| Formula | Symmetry | Theory | Bulk modulus [GPa] |
|---|---|---|---|
| Co5AlCu | I4mm | SevenNet-0 (machine-learned potential) | 166 |
| CoNiAgCu | Pmm2 | r2SCAN | 154 |
| Ta4Ga3Al | Pmm2 | HSE06 | 180 |
| CsAgO | I4/mmm | PET-OMAD-S (machine-learned potential) | 26 |
| Hg3Mg4S3Te4 | R3m | PET-OMat-S (machine-learned potential) | 39 |
| CaHgPH | R-3m | r2SCAN | 57 |
| Li2AlGaSe2Te2 | P1 | PET-OMAD-S (machine-learned potential) | 31 |
| HfZrCoSi2 | I-4m2 | PBEsol | 149 |